DFT results

1. Ca8MgN4 (I4/m): r2SCAN g(E_F) 0.24 per eV per atom